DFT results

PBEsol ΔSCF on r2SCAN+rVV10 geometries predicts that a surface Ir atom (bonded to H and 9 Ir, and to C of the adsorbate; level with the adsorbate-free surface's top heavy atom) beside intact adsorbed CoCp2 on clean Ir(111) (at a coverage of 0.98/nm²) (remark: its lab check passed, but had no case like this; partly dissociated, with a bond stretched by over 18%) has an Ir 4f7/2 binding energy (referenced to the Fermi level, calibrated to one measured line) of 60.60 eV and a ΔEB(Ir 4f7/2) relative to the substrate line of -0.21 eV.